We ran PBE+U on Li4Mn3O6 (P1, #1) and found that its net magnetic moment is 0.00 μB/atom.
We ran DFT-PBEsol on a two-dimensional structure of NbS4W and found that its density of states within about 0.2 eV of the Fermi level is 0.455 states/eV per atom.